Compound  Case  Theory  Remark  Molecular E_ads, negative for exothermic adsorption [eV]
amorphous HfO2 film surface with an areal OH density of 6.7/nm²  MoCl5 adsorbed on a full inhibitor layer of butanethiol (bound by BuSH + OH* → C4H9S* + H2O; 3.3 per nm²), less one molecule per cell,, 1.19 nm² supercell  rev-vdW-DF2//r2SCAN+rVV10  not checked against measurements; includes a rearrangement of the surface; one patch of a glass that a learned potential made  -1.50